First-principles data

Compound	Space group	System	Functional	Remark	Result
4H-SiC	-	(Ti(Si) + V(C)) complex, hexagonal C site plus cubic (k) Si site, M(q = -1) = 1 μ_B, M(q = -2) = 0 μ_B	HISS	such values missed their lab check	classical (Franck-Condon) emission energy for radiative electron capture at charge -1 0.50 eV; vertical absorption energy for exciting an electron from the defect at charge -2 to the conduction band 1.44 eV; vertical luminescence energy for valence-band hole capture, initial defect charge -2 2.24 eV; E_opt (vertical), hole photoionization to the valence band from charge -1 3.19 eV
TaN	P-6m2	vacancy-mediated Al diffusion, on the Ta sublattice, in a pair with one Ta vacancy	r²SCAN	not checked against measurements; a structure wasn't relaxed in its final electronic state; activation energies built on it missed their lab check	in-plane migration barrier, (001) plane 3.41 eV; upper bound on the migration barrier for three-dimensional diffusion 4.37 eV; energy of the highest solute–vacancy exchange transition state above the lowest-energy solute–vacancy pair 1.20 eV
dried a-SiO2 with strained, exposed Si sites and 1.4 free OH/nm²	-	tricarbonyl(trimethylenemethane)ruthenium adsorbed on a full inhibitor layer of aniline (bound by aniline → C6H6N* + H*; 1.4 per nm²), surface cell area 1.45 nm²	r2SCAN+rVV10	one patch of a glass that a learned potential made; the slab has a lower form	shortest O–H distance between the molecule and an inhibitor (O in the molecule, H in the inhibitor) 2.19 Å; z(Ru, precursor) − z(top heavy atom, undisturbed layer) 1.1 Å; adsorbate net charge from Bader analysis 0.00 e
homoepitaxial Ru adatom layer on Ru(10-11)	-	supercell area of 0.93 nm²	rev-vdW-DF2	lies above a mixture of thinner and denser layers in rev-vdW-DF2	surface work function at 4.3 adsorbates/nm² 4.52 eV; Bader net charge per adsorbed species (mean) at 4.3/nm² -0.07 e; surface work function at 7.6 adsorbates/nm² 4.43 eV; Bader net charge per adsorbed species (mean) at 7.6/nm² -0.08 e; surface work function at 9.7 adsorbates/nm² 4.91 eV; Bader net charge per adsorbed species (mean) at 9.7/nm² -0.05 e
fluorite-type CoSi2	Fm-3m	Rh on Co's site	GGA-PBEsol	not checked against measurements	change in defect formation energy at -1.5% volumetric strain under hydrostatic deformation 126 meV; change in defect formation energy at +1.5% volumetric strain under hydrostatic deformation -119 meV; change in defect formation energy at -2% biaxial strain in the (001) plane 110 meV; change in defect formation energy at +2% biaxial strain in the (001) plane -142 meV; ΔE^f (σ ∥ [100], ε = -1%) 18 meV; ΔE^f (σ ∥ [100], ε = +1%) -22 meV
aqueous [Ni(C2H4N4)(OH)(H2O)4]⁺	-	octahedral, triplet, ligand bound by 1 ring N, protonated at ring N; ligand, in any protonation state: 3-amino-1,2,4-triazole	B3LYP-D4/C-PCM with no outer waters	-	largest harmonic wavenumber 3831 cm-1
cubic GaAs	-	Ni(Ga), net magnetization 2 μB (q = -1), 1 μB (q = -2)	DD-r2SCAN	-	generalised configuration coordinate offset ΔQ between the -1 and -2 charge states 2.30 amu^½ Å; maximum displacement of any atom between the q = -1 and q = -2 geometries 0.12 Å
β-Si3N4(0001) surface terminated with 6.0 NH2 and 6.0 NH per nm²	-	band of the Si-C stretch of CH3 bonded to Si (mixed with the rock of CH3 bonded to Si; bend of NH bonded to two Si; one mode per cell) at the reacting site after the step N-H* + SiMe3Cl → N-SiMe3* + HCl, 1.5 nm² surface cell	GGA-PBEsol	the product may have lower forms	average bond length for the stretching mode 1.878 Å